With r²SCAN+rVV10, we obtain for a surface Ru atom (bonded to 9 Ru, and to 2 C of the adsorbate; level with the adsorbate-free surface's top heavy atom; one of 2 alike) beside intact adsorbed pyridine on clean (0001) surface of ruthenium (coverage 0.99 per nm²) a smallest bonded Ru–Ru distance of 2.60 angstrom, a d_max(Ru–Ru) of 2.77 angstrom, a shortest Ru–C_ads bond distance of 2.15 angstrom and a max. Ru-C bond length (substrate-adsorbate) of 2.48 angstrom.